First-principles data

| compound | space group | system | theory | remark | result |
|---|---|---|---|---|---|
| diffusion of the N self-interstitial along the Σ9 (221)[1-10] symmetric tilt grain boundary in rock-salt TiN | - | - | RPBE | not checked against measurements | [1-10] migration barrier 2.57 eV; [11-4] migration barrier 2.94 eV; migration barrier along the easiest direction, referenced to bulk 1.90 eV; migration barrier in the easiest direction minus the bulk's, plus the segregation energy -2.87 eV |
| PF3-precovered (1.8 nm⁻²), Si-terminated CoSi2(111) with adsorbed SiH3SiHSiH3 | - | simulation cell of 1.12 nm² in the surface plane | optB88-vdW//rev-vdW-DF2 | the same calculation in rev-vdW-DF2 missed its lab check on clean surfaces; an adsorbed state may be short-lived; a bond is so stretched that an adsorbate may be little more than its pieces | change in E_ads with respect to the pristine surface (positive = less strongly bound) 0.21 eV |
| α-cristobalite SiO2(101) surface with 4.9 single silanol groups/nm² | - | reaction O-H* + Si(OMe)4 → O-Si(OMe)3* + MeOH (first ligand exchange), periodic cell with a 1.63 nm² cross section | HSE06-D3(BJ)//r2SCAN+rVV10 | r2SCAN+rVV10 missed its lab check on barriers; a higher saddle may lie on the way | Ea (from the adsorbed state) 1.22 eV; ΔE‡ relative to separated reactants 0.08 eV; back-reaction barrier from the surface-bound products 1.06 eV |
| reaction Ru(PhEt)* → Ru(cyclo[C(CH2CH2)CHCHCHCHCH])* + H* on Ru(10-15) precovered with 13.3 O per nm² | - | 1.35 nm² cell, PhEt: ethylbenzene | rev-vdW-DF2 | the surface itself rearranges; the search may have missed a lower arrangement of the layer | transition-state C–H bond length for the bond being broken 1.79 angstrom; transition-state imaginary-mode wavenumber with immobile slab atoms, sign dropped 536 cm⁻¹; net QTAIM charge on the adsorbate in the transition state 1.11 e; zero-point energy correction to the forward activation energy -0.14 eV |
| C-type Y2O3 | - | Mn on Y's site, charge -1, spin 5/2, on the Y site with 6 O at a mean 2.28 Å, about S6 symmetry, nucleus: Mn with 6 O at 2.30 Å, part of the defect and with the most spin | HSE06 hybrid DFT | not checked against measurements | nuclear quadrupole coupling constant of ⁵⁵Mn 29.5 MHz; EFG asymmetry parameter η 0.00 |
| loss of the CH3C(CH2)CH3 ligand from Ni(CH3C(CH2)CH3)* to give Ni* + CH3C(CH2)CH3* on the Al termination of NiAl(100) | - | - | RPBE//rev-vdW-DF2 | this method puts whole depositions too far uphill | reaction energy with each species adsorbed separately 0.07 eV |
| Al(CH3)3 adsorbed on Al-terminated RuAl(100) precovered with 3.1 (Cp) per nm² | - | 1.61 nm² cell | optB88-vdW//rev-vdW-DF2 | the same calculation in rev-vdW-DF2 missed its lab check on clean surfaces; the clean surface's cell may differ in width; it binds differently on the clean surface | change in E_ads with respect to the pristine surface (positive = less strongly bound) 0.66 eV |
| 3C-carborundum | #216 | Rh replacing Si (Rh_Si), 3C polytype, charge -1, spin 1, about Cs symmetry, nucleus: Rh with 4 C at 2.02 Å, part of the defect and with the most spin | r2SCAN on HSE06 geometries | transition-metal guests' couplings missed their lab check; the ground state is unsure; the orbital term is left out, and may be large | isotropic hyperfine constant a_iso of rhodium-103 13.4 MHz; anisotropic ¹⁰³Rh hyperfine constant b (A∥ = a + 2b) 2.12 MHz |
| B3 aluminium antimonide | - | H interstitial defect (H_i), [defect] = 1×10²⁰ cm⁻³, q = +1, ignoring scattering from mobile carriers | r2SCAN + T-matrix and Boltzmann transport | this method missed its lab check on dopants that give free carriers; the defect's scattering is probably a little low; rough, as an atom is too loosely held to be harmonic | mode-averaged phonon-defect scattering rate at ν = 0.5 THz 0.020 ns⁻¹; mode-averaged phonon-defect scattering rate at ν = 1 THz 0.47 ns⁻¹; mode-averaged phonon-defect scattering rate at ν = 1.5 THz 34 ns⁻¹; mode-averaged phonon-defect scattering rate at ν = 2 THz 39 ns⁻¹; mode-averaged phonon-defect scattering rate at ν = 3 THz 16 ns⁻¹ |
| slab model of the antipolar orthorhombic Pbca HfO2 (001) surface (free-standing, 6 cation layers) | - | indexed on a 10.0 × 5.2 × 5.0 Å cell, bare, doped with 2 N for O and 1 O vacancy per 52 Å² cell, dopants in the outermost cation layer | one-shot HSE06 on r2SCAN+rVV10 orbitals and geometries | not checked against measurements | solution energy with NH3 consumed and H2O released 1.851 eV per N |
| cubic In2O3 (Ia-3) doped with 1.9×10²¹ cm⁻³ Br (4.17% of the O sites) | - | periodic charge-neutral doping, pristine r2SCAN lattice constants, SOC not included | TASK on r2SCAN geometries | not checked against measurements | theoretical mean energy of the in-gap dopant band (VBM = 0) 0.12 eV; theoretical offset from the valence band maximum to the bottom of the in-gap dopant band 0.06 eV; theoretical top of the impurity band in the band gap, measured from the valence band maximum 0.17 eV; filling fraction of the dopant-induced band in the gap 100 %; percentage bromine character of the dopant-induced band in the gap 12 %; weight on the first coordination shell of Br of the impurity band (IB) within the bandgap 2 % |
| anatase TiO2 | I41/amd | Mn on Ti's site, charge -1, spin 2, about D2d symmetry, nucleus: O with 2 Ti at 1.85 to 1.92 Å and 1 Mn at 2.02 Å, 2.02 Å from the atom with the most spin, mean of 4 alike | r2SCAN on HSE06 geometries | - | ¹⁷O quadrupole coupling constant -1.50 MHz; ∫(ρ↑ − ρ↓) dV over the atom's Voronoi cell 0.036 electrons |
| the transition state of the gas-phase abstraction B(CH3)3 + Cl → B(CH2)(CH3)2 + HCl | - | doublet path | ωB97X-D3(BJ) | - | magnitude of the imaginary vibrational frequency 814 cm⁻¹; length of the additional C-Cl bond between the two reactants 2.84 angstrom; Mayer bond index of the additional C–Cl bond joining the two reactants 0.14; overall charge on the first reactant's atoms by Hirshfeld (stockholder) partitioning 0.17 e; spin density summed over the first reactant's atoms 0.56 |
| aqueous [TeF4(H2O)] | - | distorted square pyramidal, singlet | B3LYP-D4/C-PCM with no outer waters | - | harmonic frequency of the highest-energy normal mode 3779 cm⁻¹ |
| CrF3(01-12) slab at its fivefold-coordinated site | - | reaction Cr(acac)* + F* + Hacac(g) → Cr(acac)2* + HF(g) at a top Cr atom (originally bonded to 5 F), lateral cell area of 1.27 nm² | rev-vdW-DF2//r2SCAN+rVV10 | not checked against measurements; a state may be metastable; crowded by its periodic images; its electronic state is in doubt | reaction energy of the ligand's uptake -0.29 eV |
| reaction MoH2Cp2* → MoHCp2* + H* on Mo(321) precovered with 10.8 NH per nm² | - | simulation cell of 1.67 nm² in the surface plane | RPBE//rev-vdW-DF2 | no saddle, as the path falls straight to the products | maximum energy along the proposed reaction path, relative to the gas-phase reactant 2.68 eV |
| wurtzite aluminium nitride | - | Na replacing Al (Na_Al), charge +2, spin 1, about C3v symmetry, nucleus: N with 3 Al at 1.91 Å and 1 Na at 2.28 Å, 3.58 Å from the atom with the most spin | DD-PBE0 on HSE06 geometries | the ground state is unsure; may be spin-contaminated | ¹⁴N isotropic hyperfine coupling constant -9.04 MHz; dipolar hyperfine coupling T of ¹⁴N (A∥ = A_iso + 2T) -17.1 MHz; ¹⁴N nuclear quadrupole coupling constant 5.69 MHz; ∫(ρ↑ − ρ↓) dV over the atom's Voronoi cell -0.729 electrons |
| the gas-phase protolysis ScBr2F + HF → ScBrF2 + HBr | - | - | collision-limit rate theory on r2SCAN-D4//ωB97X-D3(BJ) | the same calculation in ωB97M-V missed its lab check on rates; no saddle was found, and the real rate may be far lower | log10 of an upper limit on the rate constant (cm³ molecule⁻¹ s⁻¹) at 100 °C in the high-pressure limit -9.3; log10 of an upper limit on the rate constant (cm³ molecule⁻¹ s⁻¹) at 200 °C in the high-pressure limit -9.2; log10 of an upper limit on the rate constant (cm³ molecule⁻¹ s⁻¹) at 300 °C in the high-pressure limit -9.2; log10 of an upper limit on the rate constant (cm³ molecule⁻¹ s⁻¹) at 400 °C in the high-pressure limit -9.2 |
| the reaction Si(CH3)2(N(CH3)2)* → Si(CH3)(N(CH3)2)* + CH3* on W(110) | - | - | rev-vdW-DF2 | this method missed its lab check | reaction barrier measured from the adsorbed reactant 0.56 eV |
| diamond cubic Si | Fd-3m | Ge on Si's site next to Te on Si's site, charge +1, spin 1/2, about C3v symmetry, nucleus: Ge with 3 Si at 2.37 to 2.38 Å and 1 Te at 2.73 Å, part of the defect and with the most spin | HSE06 hybrid DFT | probably depends on the cell's size; sensitive to the k-mesh | ∫(ρ↑ − ρ↓) dV over the atom's Voronoi cell 0.091 electrons; local s-channel spin population (PAW-sphere projection) 0.002 electrons; Np↑ − Np↓ in the atom's PAW sphere 0.043 electrons |
| breaking of the silicon–germanium bond of Si(GeH3)2(OH)-GeH3, a cluster mimicking SiGe, by the F⁻ anion with the NH4⁺ cation in water | - | associative mechanism, 3 additional explicit waters, preformed etchant complex at 1 mol/L | ωB97M-V/C-PCM//B3LYP-D4 | this method missed its lab check; the vibrations don't confirm a saddle | activation free energy from the separated reactants to the first transition state (Si–F bond formation) at 25 °C 46.3 kJ mol⁻¹ |
| a single Ti adatom on Ta(100) | - | - | transition-state theory on PBEsol with r2SCAN+rVV10's prefactor | the same calculation in r2SCAN+rVV10 missed its lab check on barriers | k_hop per path along the easiest direction (T = 25 °C) 17000 s⁻¹; k_hop per path along the easiest direction (T = 100 °C) 840000 s⁻¹; k_hop per path along the easiest direction (T = 250 °C) 6.9e+07 s⁻¹; k_hop per path along the easiest direction (T = 400 °C) 8e+08 s⁻¹ |
| the aqueous cleavage of the Si-O bond of Si(OH)3-OSi(OH)3 (a cluster model of SiO2) by H3PO4 | - | no further explicit waters, etchant at 1 mol/L, associative path | LC-ωPBE-D3(BJ)/SMD//B3LYP-D4 | this method missed its lab check; the change with temperature is unreliable | common logarithm of the transition-state theory (TST) rate per bond per second in 1 molar etchant at 80 °C 0.5; common logarithm of the transition-state theory (TST) rate per bond per second in 1 molar etchant at 160 °C 0.9 |
| amorphous 4:2:3 indium-gallium-zinc oxide | - | Ga atom (with a share of the trapped electrons; neighbours O at 1.84, 1.90 and 2.02 Å; nearest metal Zn at 2.50 Å; 1.49 Å from the defect) at an O vacancy (charge 0; the missing O was bonded to 1 In, 1 Ga and 2 Zn; nearest metals Ga at 1.5 Å, Zn at 1.7 Å, Zn at 2.1 Å, In at 2.4 Å and Zn at 3.4 Å) | LAK on r2SCAN geometries | such values missed their lab check; a learned potential made the glass; the sign means little, as η is near 1 | ⁷¹Ga C_Q 25.2 MHz; EFG asymmetry parameter η 0.90 |
| oxidation of GeH(SiH3)2–SiH3 (SiGe model cluster) at the Ge–Si bond by CH3COOOH(aq) | - | 3 additional explicit waters, etchant concentration 1 mol L⁻¹, via a stepwise oxidation mechanism, not the lowest route located | ωB97M-V/SMD//B3LYP-D4 | this method missed its lab check; rough, as a constrained structure stands in for a saddle; ωB97M-V's barriers for Ge and SiGe are far above those from measured etch rates | ΔG‡ at 25 °C (maximum rise in G from the reactants or any prior minimum) 107.8 kJ mol⁻¹ |
| single Al adatom at a B-type step on Al(111) with Co in every other edge site | - | - | transition-state theory on r2SCAN+rVV10 with PBEsol's prefactor | this method missed its lab check on barriers; the adatom is metastable, as it's lower once it enters or rearranges the surface; the adatom is partly embedded, or the surface buckles under it; the slab's magnetism may be an artefact; the clean slab's structure differs between functionals; the added element's arrangement is assumed | single-path hop rate of a step-attached adatom along the step foot at 25 °C 0.0022 s⁻¹; single-path hop rate of a step-attached adatom along the step foot at 100 °C 2.7 s⁻¹; single-path hop rate of a step-attached adatom along the step foot at 250 °C 9000 s⁻¹; single-path hop rate of a step-attached adatom along the step foot at 400 °C 810000 s⁻¹ |
| the gas-phase reaction Al(CH3)3 + Si(NH2)(OSiH3)3 → Al(NHSi(OSiH3)3)(CH3)2 + CH4 | - | second reactant: a molecular model of an amino group on oxide; surface modeled: silicon oxynitride | ωB97X-D3(BJ) | the new group bends back onto the metal, which a surface may not allow | Al–N Mayer bond order in the first product (new bond) 0.82 |
| a-In-Zn-O (cation ratio In:Zn = 2:1) | - | In atom (bonded to 5 O at 2.05 to 2.31 Å), melt-quench model no. 8, without defects | r2SCAN meta-GGA | such values missed their lab check, which had only other elements; a learned potential made the glass | ¹¹⁵In quadrupole coupling C_Q (eQV_zz/h) 241 MHz; EFG asymmetry parameter η 0.54 |
| cubic zinc(II) sulfide | - | Pd replacing Zn (Pd_Zn) | DD-RSH-CAM | - | photoluminescence linewidth at 300 K for recombination of a valence-band hole with the defect in charge state -1 0.33 eV |
| one Ag atom inserted into a silicon-rich a-SiN:H network containing 13% hydrogen | - | charge state +2, EF at midgap, averaged over the lowest-energy site of each cell | DD-PBE0 on r2SCAN geometries | not checked against measurements; the glass is a bond-switching model; charge or spin leaves the guest in some cells | solution energy relative to a free Ag atom 1.12 eV |
| aqueous-phase oxidation of Ge(OH)3-SiH3 at its Ge-Si bond by a peracetic acid/HF mixture (SiGe cluster model) | - | microsolvated by 3 additional waters, 1 M etchant with its components preassociated, oxidation via a stepwise route | r2SCAN-D4/SMD//B3LYP-D4 | this method missed its lab check; the change with temperature is unreliable; ωB97M-V's barriers for Ge and SiGe are far above those from measured etch rates | log10 of the pseudo-first-order Eyring rate constant per bond in s⁻¹ at 80 °C and 1 mol/L preassociated etchant 2.6 |
| slab model of the antipolar orthorhombic Pbca ZrO2 (100) surface (free-standing, 6 cation layers) | - | Miller indices referred to a 10.1 × 5.3 × 5.1 Å cell, 2 NH3 adsorbed per 27 Å² surface cell on each side | HSE06 on r2SCAN+rVV10 geometries | not checked against measurements; the bare film is only metastable; sensitive to the arrangement of H | ionization energy shift with respect to the bare film (referenced to the bulk band edge, average of both faces) -3.20 eV |